DFT results

Within B3LYP-D4/C-PCM, transition state 1 for breaking the Sc–O bond of the Sc2O3 model cluster ScCl2(H2O)–OSc(OH)2(H2O) by H2O2 in aqueous solution, with the O–O bond of H2O2 staying intact (3 further explicit waters, etchant at 1 mol/L, a path on which the metal first binds the new group; at this point: Sc-O forms) is found to have a Sc-O bond distance (bond to the leaving group) of 2.130 Å, a magnitude of the imaginary frequency ν‡ of 117 cm⁻¹, an internuclear distance of the nascent Sc–O bond of 2.766 Å and a ∠(incoming group···central atom–leaving group) of 69 deg.
the first transition state in the aqueous cleavage of the Sc-O bond of Sc(OH)2(H2O)-OSi(OH)3 (a cluster model of a silicate of Sc) by HF (3 further explicit waters, etchant at 1 mol/L, a path on which the metal first binds the new group; at this point: Sc-F forms) was studied in B3LYP-D4/C-PCM, where its Sc-O bond distance (bond to the leaving group) equals 1.953 Å, its magnitude of the imaginary frequency ν‡ equals 103 cm⁻¹, its internuclear distance of the nascent Sc–F bond equals 2.904 Å and its ∠(incoming group···central atom–leaving group) equals 86 deg.